Crystal	Space group	Method	Result
La4BiAsSe2	P2/m, No. 10	r2SCAN+rVV10	44 component of the elastic stiffness tensor in Voigt notation 56.3 GPa; 55 component of the elastic stiffness tensor in Voigt notation 55.3 GPa; 66 component of the elastic stiffness tensor in Voigt notation 40.1 GPa; 15 component of the elastic stiffness tensor in Voigt notation -24.0 GPa; 25 component of the elastic stiffness tensor in Voigt notation 22.7 GPa; 35 component of the elastic stiffness tensor in Voigt notation 0.0 GPa
CsLiVCl6	P312, No. 149	r2SCAN+U+rVV10	effective mass of electrons 18.00 m0
Sr7Ru4O19	C2/m	HSE06	smallest principal electron effective mass 4.9 m0; electron density-of-states effective mass 8.2 m0; N_C (300 K) 5.9e+20 per cm³; m_h* 6.2 m0; smallest eigenvalue of the hole effective mass tensor 2.3 m0; density of states effective mass of holes 8.8 m0
Na2LaAcS4	P2/m, No. 10	HSE06	theoretical VBM–CBM gap 3.42 eV
Rh2ZnGa	Pmma	r2SCAN	real part of the dielectric constant at a wavelength of 633 nm 1.7; imaginary part of the relative permittivity at 633 nm 17
LaPd4Sb	Cmmm, No. 65	r2SCAN	number of electrons in occupied 5s states per Sb atom 1.5; Sb 5s-band center vs. E_F (occupied states) -10.59 eV; number of electrons in occupied 5p states per Sb atom 3.4; Sb 5p-band center vs. E_F (occupied states) -4.16 eV
CaRuB4	Pbam, No. 55	r2SCAN	orbital-resolved DOS at E_F for Ca 3d (eV⁻¹ per Ca atom) 0.14; orbital-resolved DOS at E_F for Ru 4d (eV⁻¹ per Ru atom) 1.15; orbital-resolved DOS at E_F for B 2p (eV⁻¹ per B atom) 0.15
NaTlO2	R-3m	r2SCAN	EFG tensor eigenvalue V_zz for Na -0.04 ×10²¹ V/m²; electric field gradient asymmetry η at the sodium nucleus 0.00; magnitude of e²qQ/h at the Na site 0.102 MHz; highest NQR transition frequency for Na 0.051 MHz; EFG tensor eigenvalue V_zz for Tl 7.46 ×10²¹ V/m²; electric field gradient asymmetry η at the thallium nucleus 0.00
SrCuZn2	R3m, No. 160	r2SCAN	volume-normalised absorption cross-section of a small spherical particle in water over 400–700 nm 41 μm²/μm³; volume-normalised absorption cross-section of a small spherical particle in water over 700–1350 nm 5.1 μm²/μm³
ordered TlI0.5Br0.5	P4/mmm, No. 123	HSE06	theoretical smallest direct band-gap energy E_g,dir 2.31 eV; theoretical band gap including spin-orbit coupling 1.97 eV; theoretical direct band gap with SOC 1.97 eV
spinel MgRh2O4	-	r2SCAN	11 component of the elastic stiffness tensor in Voigt notation 247 GPa; 12 component of the elastic stiffness tensor in Voigt notation 159 GPa; 44 component of the elastic stiffness tensor in Voigt notation 69.0 GPa
C13H14N4O4	P-1, No. 2	r2SCAN+rVV10	effective mass of electrons 8.60 m0
Cs2LiAmI6	Fm-3m, No. 225	r2SCAN+rVV10	effective mass of electrons 2.50 m0
Ca2AgHgF8	P-1	r2SCAN	minimum Ag–F interatomic distance 2.12 angstrom; minimum Hg–F interatomic distance 2.28 angstrom; minimum Ca–F interatomic distance 2.29 angstrom
Cu2Cd(SeO3)2Cl2	C2/c	r2SCAN+U	mean Bader charge on copper atoms 1.27 e; mean Bader charge on cadmium atoms 1.30 e; mean Bader charge on selenium atoms 2.11 e; mean Bader charge on chlorine atoms -0.65 e; mean Bader charge on oxygen atoms -1.13 e
Rb2NaBiF6	Fm-3m, No. 225	r2SCAN	shear modulus 19.3 GPa; Young's modulus E 49.8 GPa; transverse contraction ratio 0.29; density ρ 4.74 g/cm3; inverse volume compressibility 39.1 GPa; universal anisotropy 0.72
BaPdCuAl5	Imm2, No. 44	r2SCAN	number of electrons in occupied 3p states per Al atom 2.3; Al 3p-band center vs. E_F (occupied states) -3.27 eV
LuV2Al20	Fd-3m, No. 227	r2SCAN	mean Bader charge on lutetium atoms 1.44 e; mean Bader charge on vanadium atoms -0.46 e; mean Bader charge on aluminum atoms -0.03 e
LiCo5Al6	Cmmm, No. 65	r2SCAN	lightness (L*) 73; CIE a* 4; color parameter b* 12; CIE 1976 a,b chroma 13
NaPd4As3	Imm2, No. 44	r2SCAN	volume-normalised absorption cross-section of a small spherical particle in water over 400–700 nm 21 μm²/μm³; volume-normalised absorption cross-section of a small spherical particle in water over 700–1350 nm 6.1 μm²/μm³
C2H8Cl6CuNZr	P21/c, No. 14	r2SCAN+rVV10	number of electrons in occupied 4d states per Zr atom 2.1; barycentre of the filled part of the Zr 4d band referenced to the valence band edge E_v -3.82 eV; number of electrons in occupied 2p states per C atom 3.1; barycentre of the filled part of the C 2p band referenced to the valence band edge E_v -5.67 eV; number of electrons in occupied 3p states per Cl atom 5.5; barycentre of the filled part of the Cl 3p band referenced to the valence band edge E_v -3.18 eV
CsKPdH2	I4mm, No. 107	r2SCAN	energy above the ground-state hull 28 meV per atom; E_coh 2.35 eV atom⁻¹; density ρ 3.78 g/cm3
MgIr2In4	R-3m, No. 166	r2SCAN	intensity reflection coefficient at 450 nm 57 %; intensity reflection coefficient at 550 nm 57 %; intensity reflection coefficient at 633 nm 62 %; intensity reflection coefficient at 650 nm 63 %
Fr3RhH6	Fm-3m	r2SCAN	number of electrons in occupied 4d states per Rh atom 8.3; barycentre of the filled part of the Rh 4d band referenced to the valence band edge E_v -0.86 eV; number of electrons in occupied 1s states per H atom 1.3; barycentre of the filled part of the H 1s band referenced to the valence band edge E_v -1.87 eV
CaNiIrP2	I-4m2, No. 119	r2SCAN	real part of the dielectric constant at a wavelength of 633 nm 1.5; imaginary part of the relative permittivity at 633 nm 14
CaMg2Ga	P4/nmm	r2SCAN	orbital-resolved DOS at E_F for Ca 3d (eV⁻¹ per Ca atom) 0.35; orbital-resolved DOS at E_F for Ga 4s (eV⁻¹ per Ga atom) 0.027; orbital-resolved DOS at E_F for Ga 4p (eV⁻¹ per Ga atom) 0.71
Mo2NCl7	P-1	r2SCAN+U+rVV10	electron density-of-states effective mass 4.4 m0; N_C (300 K) 2.3e+20 per cm³; ΔE to next CB (same spin) 0.02 eV; spin splitting between the conduction band edges 0.62 eV; m_h* 13 m0; density of states effective mass of holes 6.0 m0
ordered NaIn1.5Ga0.5Br3	C2/m, No. 12	r2SCAN+rVV10	number of electrons in occupied 5s states per In atom 1.9; barycentre of the filled part of the In 5s band referenced to the valence band edge E_v -2.98 eV; number of electrons in occupied 5p states per In atom 0.9; number of electrons in occupied 4s states per Ga atom 1.9; barycentre of the filled part of the Ga 4s band referenced to the valence band edge E_v -3.66 eV; number of electrons in occupied 4p states per Ga atom 0.9
Ba3Ag3InTe6	Cmc21, No. 36	r2SCAN+rVV10	44 component of the elastic stiffness tensor in Voigt notation 13.5 GPa; 55 component of the elastic stiffness tensor in Voigt notation 19.2 GPa; 66 component of the elastic stiffness tensor in Voigt notation 21.5 GPa
Cu3Sn(PO4)4	Pm	r2SCAN	44 component of the elastic stiffness tensor in Voigt notation 34.1 GPa; 55 component of the elastic stiffness tensor in Voigt notation 32.7 GPa; 66 component of the elastic stiffness tensor in Voigt notation 5.9 GPa; 15 component of the elastic stiffness tensor in Voigt notation 2.8 GPa; 25 component of the elastic stiffness tensor in Voigt notation 2.4 GPa; 35 component of the elastic stiffness tensor in Voigt notation 15.5 GPa
BaFeSi4O10	P4/ncc	r2SCAN+U	number of electrons in occupied 5p states per Ba atom 5.9; barycentre of the filled part of the Ba 5p band referenced to the valence band edge E_v -11.55 eV; number of electrons in occupied 3d states per Fe atom 6.1; barycentre of the filled part of the Fe 3d band referenced to the valence band edge E_v -3.21 eV; number of electrons in occupied 3p states per Si atom 0.9; barycentre of the filled part of the Si 3p band referenced to the valence band edge E_v -6.35 eV
Pt2Al	Pmma, No. 51	r2SCAN	orbital-resolved DOS at E_F for Pt 5d (eV⁻¹ per Pt atom) 0.19; orbital-resolved DOS at E_F for Al 3p (eV⁻¹ per Al atom) 0.070